DFT results

formula & system & functional & remark & segregation energy ΔE_seg (zero for Y at the film centre, negative = more stable) [eV per Y] \\
\hline
unsupported (110) slab of rutile TiO2 (space group P42/mnm) containing 6 cation layers & 2×1 cell, bare, doped with 2 Y for Ti and 1 O vacancy per 38 Å² cell, dopants in the outermost cation layer & LDA on r2SCAN+rVV10 geometries & the same calculation in r2SCAN+rVV10 missed its lab check; includes a lasting rearrangement of the host & -0.490 \\